Computed values

Calculations on the copper-nitrogen pair (Cu_i–N_O) in sapphire (aluminium oxide) (charge +2, spin 1, about C1 symmetry, nucleus: O with 1 Cu at 1.93 Å and 4 Al at 1.93 to 2.09 Å, 1.93 Å from the atom with the most spin, mean of 2 alike) with HSE06 yield an isotropic ¹⁷O hyperfine coupling a of -23.1 MHz, an axial ¹⁷O hyperfine coupling b (A∥ = a + 2b) of -12.5 MHz, a net spin on the atom (in its Voronoi cell) of 0.136 electrons, a net s spin on the atom (in its PAW sphere) of 0.006 electrons and a net p spin on the atom (in its PAW sphere) of 0.119 electrons.

Calculations on lanthanum on the hafnium site (La_Hf) in monoclinic hafnium dioxide (space group P2_1/c) (charge +2, spin 3/2, about C1 symmetry, nucleus: O with 1 O at 2.09 Å and 4 Hf at 2.20 to 2.45 Å, 8.04 Å from the atom with the most spin) with PBEsol on HSE06 geometries (remark: a lower, rearranged state exists) yield an isotropic ¹⁷O hyperfine coupling a of -17.5 MHz, an axial ¹⁷O hyperfine coupling b (A∥ = a + 2b) of -20.3 MHz, a quadrupole coupling eQVzz/h of ¹⁷O of -5.64 MHz and a net spin on the atom (in its Voronoi cell) of 0.388 electrons.